Simulation summary

an isolated slab with 2 metal-atom layers built from bulk ferroelectric Pca21 HfO2 in the (001) orientation (polar axis along c, F⁻ added to the positive face and F substituted for O on the negative face, 1 of each per 26 Å² cell, face polarity as cut) was studied in r2SCAN on r2SCAN+rVV10 geometries (remark: not checked against measurements), where its parent-crystal ΔE vs. bulk monoclinic (P21/c) equals 61.7 meV per cation.
an isolated slab with 7 metal-atom layers built from bulk ferroelectric Pca21 Hf0.5Zr0.5O2 in the (011) orientation (polar c axis, layer-by-layer Hf/Zr ordering, no adsorbates) was studied in HSE06 on r2SCAN+rVV10 geometries (remark: not checked against measurements), where its parent-crystal ΔE vs. bulk monoclinic (P21/c) equals 66.5 meV per cation.
Within r2SCAN on r2SCAN+rVV10 geometries, an isolated slab with 2 metal-atom layers built from bulk ferroelectric Pca21 ZrO2 in the (111) orientation (polar along c, unpassivated, lateral cell optimized, areas and face polarities as cut) (remark: not checked against measurements) is found to have a parent-crystal ΔE vs. bulk monoclinic (P21/c) of 50.0 meV per cation.